Simulation summary

| Compound | Symmetry | Theory | Result |
|---|---|---|---|
| HfSeBr2 | No. 12 | rev-vdW-DF2 | calculated density 5.99 g/cm3; energy relative to competing phases 16 meV atom⁻¹ |
| SbAs3Se6 | P1 | hybrid DFT (HSE06) | calculated smallest direct gap 2.08 eV |
| Gd2Ir3Pt | No. 166 | DFT (r2SCAN) | G-modulus 89 GPa; elastic modulus (E) 232 GPa |
| Fe5Ti3O14 | No. 8 | r2SCAN+U | enthalpy of formation -2.26 eV/atom |